At the LAK on r2SCAN geometries level, a Ga atom (neighbours O at 1.81, 1.88 and 1.93 Å; H at 1.53 Å; nearest metal Zn at 2.77 Å; 1.53 Å from the defect) at an O vacancy holding two H (charge 0; as two H on metals; the missing O was bonded to 2 In and 1 Zn; nearest metals In at 2.0 Å, In at 2.1 Å, Zn at 2.2 Å, Ga at 2.9 Å and Zn at 3.3 Å) in non-crystalline InGaZnO₄ formed by cooling at 3 kelvin per picosecond (remark: such values missed their lab check; a learned potential made the glass) shows a quadrupole coupling C_Q of ⁷¹Ga of -32.5 MHz and a field-gradient asymmetry η of 0.78.